With DFT-PBEsol, we obtain for NiAgCu6 (space group Pmm2) a volume per atom of 12 Å3/atom.

Calculations on Ga<sub>4</sub>Al<sub>4</sub>Se<sub>7</sub>S (space group #156) (at 3 gigapascals) with HSE06+D3 yield a calculated E<sub>g</sub> of 1.5 eV.

With DFT-HSE06, we obtain for In<sub>2</sub>TiF<sub>6</sub> (space group #164) a lattice constant a of 5.998 Å, a lattice parameter c of 4.880 Å, a crystal density of 4.276 g/cm³, an average nearest-neighbor distance of 2.084 Å, a shortest F nearest-neighbour distance of 1.876 Å and a longest center-to-vertex distance in the F coordination polyhedron of 1.876 Å.

With DFT-PBEsol, we obtain for BiO2 (space group C2/c) (+2% biaxial strain in the (001) plane) a hole eff. mass (directional harmonic avg.) of 1.766 mₑ, a strain energy of 5.144 meV/atom and an avg. in-plane stress (+ = tension) of 3.054 GPa.

Calculations on Ti<sub>2</sub>WMoS<sub>8</sub> (space group #25) with DFT (LDA) (remark: doubtful: it includes the strain energy of another functional's geometry) yield an E<sub>f</sub> of -1.2 eV per atom.

Calculations on Cs<sub>2</sub>NiF<sub>5</sub> (space group #123) with DFT-HSE06 yield a Debye temperature (elastic) of 214.2 K.

Calculations on Co<sub>2</sub>Al<sub>2</sub>Sn (space group #164) with PET-OMat-S (machine-learned potential) (remark: without LO-TO splitting) yield a top zone-centre optical mode of 357 cm⁻¹.

Calculations on orthorhombic MoF<sub>6</sub> (ε_[001] = +1.5%, uniaxial) with M05-2X yield a calculated direct band gap of 9.641 eV.